Calculated properties

We ran DFT (r2SCAN) on the (11-20) surface of YCuZnAs2 in P3m1 and found that its surface formation energy is 0.90 J m⁻².

When the (10-13) surface plane of Ca<sub>9</sub>In<sub>3</sub>O<sub>2</sub> in P-3m1, No. 164 is calculated with DFT (r2SCAN), the surface formation energy is 0.77 J m⁻².